DFT results

formula  system  functional  remark  ΔEFS vs. DB⁰ + H2(g) [eV]
dangling bond on Si bonded to two C and one O, near the interface between SiO2 and the underlying 3C-SiC(001)  0.7 Å into the 3C-SiC from interface 1, total charge 0, reaction: Si• + H2 → Si-H + H  r2SCAN+rVV10  one path at one site in one model; the end is hardly a minimum; the same calculation in HSE06 missed its lab check  0.81